Calculated properties

[DFT (r2SCAN)] HfZrAu2Ga2 [P-6m2], (0001) surface (remark: on the Hf side of (0001), next to Hf): energy of NH3's fragments side by side in r2SCAN = -2.37 eV
[DFT (r2SCAN)] MnFeSi2 [P21], (010) surface (remark: on the MnSi side of (010), nearest to Mn and Si): energy of NH3's fragments side by side in r2SCAN = -0.09 eV